| Compound | System | Method | Remark | Result |
|---|---|---|---|---|
| Ir(cod)Cp adsorbed on Ir(211) | cod: 1,5-cyclooctadiene | rev-vdW-DF2 | this method missed its lab check; an adsorbate's ring lies on the surface, and has nearly left its metal | formation energy (against Ir(cod)Cp(g)) -3.99 eV; E<sub>form</sub> (ref. Ir(s), CH<sub>4</sub>(g), H<sub>2</sub>(g)) 10.34 eV |
| adsorbed Co(CO) on CoAl(110) (mixed Al/Co termination, CO precoverage 6.6 nm⁻²) | cell cross-section 0.91 nm^2 | rev-vdW-DF2 | this method missed its lab check on clean surfaces | E<sub>f</sub> (vs. Co(s), CH<sub>4</sub>(g), H<sub>2</sub>O(g), H<sub>2</sub>(g)) 2.55 eV; change in adsorption energy relative to the clean surface (positive = weaker binding) 0.61 eV |
| adsorbed SiHCl<sub>2</sub> on NiSi(111) (mixed Ni/Si termination, PF<sub>3</sub> precoverage 2.6 nm⁻²) | cell cross-section 1.16 nm^2 | rev-vdW-DF2 | this method missed its lab check on clean surfaces | formation energy referenced to gas-phase HCl, SiH<sub>4</sub> and H<sub>2</sub> -2.51 eV; change in adsorption energy relative to the clean surface (positive = weaker binding) 0.15 eV |
| near-interface hydrogen interstitial in HfO<sub>2</sub>/SiO<sub>2</sub>/strained Si<sub>0.75</sub>Ge<sub>0.25</sub>(001) (lattice-matched in plane to Si) | 1.3 Å into the amorphous SiO2 from interface 1, the upper (001) face of Si0.75Ge0.25 against SiO2, bonded to 1 Si at charge +1, bonded to 1 Si at charge -1, Fermi level at the VBM of Si0.75Ge0.25, against H2 molecules | HISS | one site in one model; not checked against measurements | formation energy (q = -1) 1.22 eV |
| interstitial O close to the interfaces between SiO<sub>2</sub> and both polar basal faces of 4H-SiC (model 3) | 5.6 Å into the 4H-SiC from interface 1, the Si face, (0001), of 4H-SiC against SiO2, bonded to 1 C + 2 Si at charge +2, bonded to 4 Si at charge -2, Fermi level at the VBM of 4H-SiC, against O2 molecules | HISS | one site in one model; not checked against measurements | formation energy (q = 0) 0.74 eV |
| an O vacancy near the interface of Al2O3 on In-terminated InAs(001) | 4.5 Å into the amorphous Al2O3 from interface 2, the lower cation-terminated (001) face of InAs against Al2O3, at a site bonded to 3 Al, Fermi level at the VBM of InAs, against O2 molecules | r2SCAN | one site in one model; not checked against measurements | formation energy (q = +1) 6.02 eV; formation energy (q = 0) 6.20 eV |
| N-for-O substitution in amorphous Ga-Zn oxide with 5 Ga to every 1 Zn | on a threefold O site with Ga neighbors at 1.84, 1.86 and 2.01 Å in the pristine host, Fermi energy at the conduction band edge, with respect to ½N<sub>2</sub> and ½O<sub>2</sub> | HISS | a learned potential made the glass; not checked against measurements, and a related check on crystals missed; one site in one model; may include the glass's own relaxation | defect formation energy, q = -1 3.06 eV |
| Nb(CH<sub>3</sub>) on Si-precovered (9.8 nm⁻²), Si-terminated NbSi<sub>2</sub>(10-12) | cell cross-section 1.53 nm^2 | r²SCAN+rVV10//rev-vdW-DF2 | the same calculation in rev-vdW-DF2 missed its lab check on clean surfaces | E<sub>form</sub> (ref. Nb(s), CH<sub>4</sub>(g), H<sub>2</sub>(g)) -0.66 eV; change in adsorption energy relative to the clean surface (positive = weaker binding) -0.79 eV |